Simulation summary

Calculations on nitrogen at the oxygen position (3-fold site) in CaPt2AuO6 (C2/m, #12) (1 in 18) with HSE06 hybrid DFT (remark: doubtful: it includes the strain energy of another functional's geometry) yield a substitutional energy of 1.82 eV.
With DFT (PBEsol), we obtain for the (110) surface plane of Sc3HfCu2 (P4mm, #99) (6.7 Å film) a calculated VBM–CBM gap of 0.00 eV.
With r2SCAN meta-GGA, we obtain for Sc2Rh5P2 (P4/mmm) a lattice parameter a of 3.993 Å and a unit-cell edge length c of 8.392 Å.
Calculations on Hf5Zr3S4 (Cm) with r2SCAN meta-GGA yield an E_form of -1.20 eV/atom.
With BEEF-vdW, we obtain for the (101) surface plane of Co4PdAl5 (P4/mmm, #123) (11.0 Å film) a net magnetization of 0.22 μB/atom.
Calculations on LaSc3I4Br4 (Cm, #8) with HSE06+D3(BJ) yield an E_form of -1.77 eV/atom.
Experimentally, In2O3 (Ia-3) has an ionisation energy of 8.15 eV. Calculations on the (11-20) surface of corundum-type In2O3 (R-3c) (11.0 Å film) with r2SCAN meta-GGA yield an ionization potential of 6.85 eV.
With BLYP, we obtain for the (11-20) surface plane of W2RuIr4Cu (P3m1, #156) (6.8 Å film) a DOS near E_F (about ±0.2 eV) of 1.065 states/eV per atom.